DFT results

Compound & Symmetry & Case & lab value & Method & Remark & Calculated E$_{g}$ [eV] \\
\hline
MnScGe & P$\bar{6}$2m, #189 & - & - & vdW-DF-cx & - & 0.00 \\
Pt$_{3}$KCsSe$_{4}$ & Fmm2, #42 & - & - & r2SCAN0 & - & 2.97 \\
4H-zinc monosulfide & - & +0.5% uniaxial strain along [0001] & unstrained ZnS (4H, P63mc): band gap 3.85 eV & DD-r2SCANH & doubtful: the result may owe much to the strain of another method's geometry & 3.73 \\
GeSi$_{5}$N$_{8}$ & F$\bar{4}$3m, #216 & at 2 GPa & - & rSCAN & - & 4.13 \\
cobalt(II) pyroarsenate & C2/m, #12 & at 15 GPa & - & HSE & doubtful: the run may have ended in a false, metastable or unconverged electronic or spin state & 3.65 \\
Si$_{3}$Ge$_{2}$Sn & P3m1, #156 & -1.6% uniaxial strain along [0001] & - & HSE & - & 0.53 \\
AuPtScMg & F$\bar{4}$3m, #216 & on the lattice of MgScPtCu & - & DFT-LDA & - & 0.00 \\
In$_{2}$Ca$_{2}$I$_{5}$Cl & Amm2, #38 & - & - & GW (G0W0 from HSE06) & - & 4.48 \\
Li$_{3}$Cs$_{3}$Sb$_{2}$ & R$\bar{3}$m, #166 & - & - & GW (G0W0 from PBEsol) & - & 1.92 \\
TiGeO$_{4}$ & Cmmm, #65 & at 5 GPa & - & HSE & - & 2.92 \\
stannite copper cadmium tin selenide & I$\bar{4}$2m, #121 & - & band gap 0.89 eV (tetragonal) & LAK & - & 0.20 \\
V$_{2}$BiInO$_{8}$ & I$\bar{4}$m2, #119 & - & - & GGA-PBEsol & - & 2.03 \\
Zn$_{2}$MgS$_{3}$ & I$\bar{4}$m2, #119 & at 1 GPa & - & SCAN & - & 3.07 \\
CoZr$_{2}$ & I4/mmm, #139 & - & CoZr2 (I4/mcm): band gap 0 eV (a metal, no gap) & LAK & - & 0.00 \\
Ru$_{3}$WNbTa & Pm, #6 & - & - & HSE & - & 0.00 \\
Sn$_{4}$CuPd$_{2}$ & R$\bar{3}$m, #166 & - & - & HSE12 & - & 0.00 \\